β-hafnium molybdate in #15
functional: PET-MAD-S 1.6 (machine-learned potential)
atomic volume: 12.9 A^3/atom

Zr₃N₂ in #166, +1.2% strain applied along the [11̄00] axis
functional: DFT-PBEsol
atomic volume: 14.3 A^3/atom

RhCu₂Ga in #123, +2% strain applied along the [110] axis
functional: DFT-HSE06
atomic volume: 13.0 A^3/atom

Rb2PdF3Cl in Amm2
functional: mBEEF
atomic volume: 23.3 A^3/atom

Zn₄OTe₃ in #215, -1.5% biaxial strain parallel to (001)
functional: r²SCAN+SOC
atomic volume: 23.2 A^3/atom

W5Ru3 in Cmmm
functional: PET-OMat-S (machine-learned potential)
atomic volume: 15.4 A^3/atom

TiCuZnGa in #47
functional: PET-OMat-S (machine-learned potential)
atomic volume: 14.5 A^3/atom

ordered KMg₀.₅Cd₀.₅As in #115
functional: PET-OMAD-S (machine-learned potential)
atomic volume: 26.4 A^3/atom

Ca₂Ru₂GaSi in #99
functional: DFT-PBEsol
atomic volume: 20.2 A^3/atom

Zr₂NbAu in #123
functional: PET-MAD-S 1.6 (machine-learned potential)
atomic volume: 20.1 A^3/atom

Hf₂WPd in #123
functional: DFT-PBEsol
atomic volume: 17.8 A^3/atom

BaMgCu₂V₂O₈ in #147
functional: DFT-PBEsol
atomic volume: 12.2 A^3/atom